Computed values

cubic ZrPbO3, relaxed from Pm-3m / LAK (remark: doubtful: it includes the strain energy of another functional's geometry) / ΔHf: -2.79 eV atom⁻¹
Al2PtCo2 in I4/mmm / LAK / net spin moment: 0.61 μB per atom